Computed values

Ba2ZnO2BrCl (space group Cm) was studied in MACE-MPA-0 (machine-learned potential), where its bulk modulus B equals 32 GPa.

Ca2CuNiGe2 (space group P-4m2) was studied in DFT (PBEsol), where its bulk modulus B equals 66 GPa.

HfNi6Sn (space group P4/mmm) was studied in DFT (PBEsol), where its bulk modulus B equals 196 GPa.

Within rVV10, Hf2Se4I3Br (space group P1) is found to have a bulk modulus B of 22 GPa.

Within PET-MAD-S 1.6 (machine-learned potential), ordered Zn0.25Cd0.5Hg0.25Se (space group Cm) is found to have a bulk modulus B of 50 GPa.

Within DFT (r2SCAN), ordered Mg0.25Hg0.75Se0.25Te0.75 (space group Amm2) is found to have a bulk modulus B of 41 GPa.

B5N3AsP (space group Amm2) was studied in PET-OMAD-S (machine-learned potential), where its bulk modulus B equals 144 GPa.

RuPd2NiGe2 (space group P-4m2) was studied in hybrid DFT (HSE06), where its bulk modulus B equals 176 GPa.

Within PET-OMAD-S (machine-learned potential), In4LaY (space group F-43m) is found to have a bulk modulus B of 61 GPa.

Within DFT (PBEsol), Al2NP (space group Pmn21) is found to have a bulk modulus B of 119 GPa.

TaSb2N3 (space group P4/mmm) was studied in DFT (r2SCAN), where its bulk modulus B equals 148 GPa.

CaYIr4 (space group F-43m) was studied in DFT (PBEsol), where its bulk modulus B equals 202 GPa.

Within DFT (PBEsol), W2CSi (space group Pmm2) is found to have a bulk modulus B of 261 GPa.

HfTiZn (space group P4/nmm) was studied in DFT (PBEsol), where its bulk modulus B equals 109 GPa.

Within DFT (PBEsol), ordered Cd0.75Hg0.25S0.5Se0.5 (space group P3m1) is found to have a bulk modulus B of 56 GPa.

ordered Ge0.1Si0.9 (space group Imm2) was studied in PET-OMAD-S (machine-learned potential), where its bulk modulus B equals 86 GPa.

Within PET-OMAD-S (machine-learned potential), TaRu2 (space group P-6m2) is found to have a bulk modulus B of 261 GPa.

ordered In0.5Ga0.5P0.25Sb0.25As0.5 (space group Pm) was studied in PET-OMat-S (machine-learned potential), where its bulk modulus B equals 52 GPa.

CrAu3 (space group Pm-3m) was studied in DFT (PBEsol), where its bulk modulus B equals 158 GPa.

Within DFT (PBEsol), NbMo2Si6 (space group C222) is found to have a bulk modulus B of 209 GPa.

Within WC, ZnAlAsS (space group R3m) is found to have a bulk modulus B of 71 GPa.

Pb5C3Ge2 (space group I-4m2) was studied in hybrid DFT (HSE06), where its bulk modulus B equals 64 GPa.

Ni3In2Sn (space group R32) was studied in SevenNet-l3i5 (machine-learned potential), where its bulk modulus B equals 106 GPa.

RbGdIn2I6 (space group R3) was studied in MACE-MPA-0 (machine-learned potential), where its bulk modulus B equals 8 GPa.

Within vdW-DF-C09, ordered Mg0.5Zn0.25Cd0.25Se (space group I-4) is found to have a bulk modulus B of 49 GPa.

Within DFT (PBEsol), Fe2NiRu5 (space group I4/mmm) is found to have a bulk modulus B of 319 GPa.

TiW6Ga (space group Amm2) was studied in PET-OMat-S (machine-learned potential), where its bulk modulus B equals 231 GPa.

CaNi3ZnAl (space group P2/m) was studied in MACE-MPA-0 (machine-learned potential), where its bulk modulus B equals 95 GPa.

Within SevenNet-0 (machine-learned potential), Nb2PdC (space group R-3m) is found to have a bulk modulus B of 202 GPa.

YMg3Pt4Sb4 (space group P-43m) was studied in DFT (PBEsol), where its bulk modulus B equals 104 GPa.

La2Zn2AsSbO2 (space group P4mm) was studied in PET-MAD-S 1.6 (machine-learned potential), where its bulk modulus B equals 65 GPa.

Y2CoNiB2N2 (space group P-4m2) was studied in DFT (PBEsol), where its bulk modulus B equals 204 GPa.